Q: What does HSE06 give for a vacancy of C next to a vacancy of Si in 4H-SiC (P63mc) (4H polytype, charge -3, spin 1/2, on the hexagonal site of C and the quasi-cubic site of Si, about Cs symmetry, nucleus: C with 4 Si at 1.88 to 1.90 Å, 1.9 Å from the atom with the most spin, mean of 2 alike)?
A: The carbon-13 contact hyperfine coupling is 14.3 MHz, the b(¹³C) (where A∥ = a + 2b) is 3.27 MHz, the Voronoi atomic spin population ρ is 0.036 electrons, the local s-channel spin population (PAW-sphere projection) is 0.002 electrons and the net p-electron spin within the atom's projector augmented-wave sphere is 0.013 electrons.

Q: What does DD-PBE0 on HSE06 geometries give for substitutional F (F_C) in cubic diamond (carbon) (charge +2, spin 1/2, about C3v symmetry, nucleus: C with 4 C at 1.53 to 1.55 Å, 2.53 Å from the atom with the most spin, mean of 3 alike, the higher in isotropic coupling's size of 2 such)?
A: The carbon-13 contact hyperfine coupling is 10.0 MHz, the b(¹³C) (where A∥ = a + 2b) is 0.79 MHz and the Voronoi atomic spin population ρ is 0.006 electrons.